First-principles data

DFT (PBEsol) run on Ti4VGe3 (space group I4/mcm) finished: density of states within about 0.4 eV of the Fermi energy = 0.876 states/eV per atom
r2SCAN meta-GGA run on WCr10 (space group C2/m), under biaxial strain of -0.5% in the (010) plane finished: density of states within about 0.4 eV of the Fermi energy = 0.658 states/eV per atom, strain energy = 1.108 meV atom⁻¹, mean in-plane stress σ_∥ (positive = tensile) = -3.068 GPa
r2SCAN meta-GGA run on NiPdSi2O8 (space group Imm2) (remark: doubtful: the average over energy may be far from the value at the Fermi level itself, and can even change the other way) finished: density of states within about 0.4 eV of the Fermi energy = 0.188 states/eV per atom
SG4 run on MoSn2 (space group Fddd) finished: density of states within about 0.4 eV of the Fermi energy = 0.512 states/eV per atom
r²SCAN+rVV10 run on CaNi2Sb2O4Se2 (space group I4/mmm), uniaxial strain ε = +1.2% along [110] finished: density of states within about 0.4 eV of the Fermi energy = 0.448 states/eV per atom, strain energy = 1.206 meV atom⁻¹, applied uniaxial stress (σ > 0 for tension) = 2.097 GPa
DFT (PBEsol) run on Ta4CrFe3 (space group I4/mmm), I4/mmm ordered phase, 50% dissimilar pairs finished: density of states within about 0.4 eV of the Fermi energy = 0.786 states/eV per atom, spin polarization around the Fermi energy = 35.76 %, maximum spin magnetic moment on a single atom = 1.042 μB, energy relative to the P4/mmm ordering = -5.184 meV atom⁻¹
DFT (PBEsol) run on HfTa5C3Ge3 (space group P3m1) finished: density of states within about 0.4 eV of the Fermi energy = 0.576 states/eV per atom
r2SCAN meta-GGA run on Ta15Ru (space group Pm-3m), pressurized to 2.5 GPa finished: density of states within about 0.4 eV of the Fermi energy = 1.113 states/eV per atom
r2SCAN meta-GGA run on Ti5NbCu6 (space group Immm) finished: density of states within about 0.4 eV of the Fermi energy = 0.946 states/eV per atom
HSE06+D3(BJ) run on ordered Hf0.5Zr0.5S1.25Te0.75 (space group Pm) finished: density of states within about 0.4 eV of the Fermi energy = 0.099 states/eV per atom
optB86b-vdW run on Ta3VMn4Co8 (space group Pm-3m), under biaxial strain of +1.5% in the (111) plane finished: density of states within about 0.4 eV of the Fermi energy = 0.826 states/eV per atom, spin polarization around the Fermi energy = 16.62 %, maximum spin magnetic moment on a single atom = 3.214 μB
GFN1-xTB (tight binding) run on GeSi10C5 (space group P3m1) finished: density of states within about 0.4 eV of the Fermi energy = 0.239 states/eV per atom